Calculated properties

| formula | system | theory | remark | X-ray absorption onset E<sub>onset</sub> at the O K edge (0.25 Mb criterion) [eV] | spectral centroid E<sub>c</sub> of the oxygen K-edge absorption in the range 528 to 548 eV [eV] | location of the 1st of 3 maxima in the O K-edge absorption cross-section [eV] | energy position of oxygen K-edge XANES peak 2 of 3 [eV] | energy of the 3rd of 3 absorption maxima at the oxygen K edge [eV] |
|---|---|---|---|---|---|---|---|---|
| amorphous ternary oxide containing indium and gallium in a mole ratio of 2 to 1 | O atom (neighbours Ga at 2.00 Å (which has 5 O), In at 2.11 Å (6 O), In at 2.16 Å (6 O), In at 2.21 Å (5 O)), defect-free, quenched sample 7, 1 eV broadening, energy scale calibrated to ZnO's measured peak | r2SCAN with a full core hole | such values missed their lab check; a learned potential made the glass | 531.77 | 538.84 | 533.9 | 537.3 | 540.1 |